DFT results

r²SCAN on r²SCAN+rVV10 geometries predicts that a C atom (bonded to 3 H and Al; C-Al 1.96 Å) of intact adsorbed AlMe3 on α-cristobalite SiO2(101) with 4.9 Q³ silanols/nm² (surface coverage 0.61 nm⁻²) has a Bader charge of C (ground state) of -0.74 e, a Bader charge of C (with the core hole, counting its charge) of -1.34 e and an adsorbate's gain of Bader electrons with the core hole (which overstates the charge transfer) of 0.06.